DFT results

- oxidation of the Ge–H bond in the SiGe cluster model Ge(SiH₃)F₂–H by H₂O₂ in aqueous solution, extra explicit H2O: 3, etchant: 1 mol/L, reaction type: multistep oxidation: ωB97M-V/SMD//B3LYP-D4 (remark: this method missed its lab check; probably too high, as this functional overestimates saddles with a long O-O bond) Gibbs free energy of TS2 (H–O bond formation, Ge–H and O–O bond cleavage) relative to the separated reactants at 25 °C 131.4 kJ/mol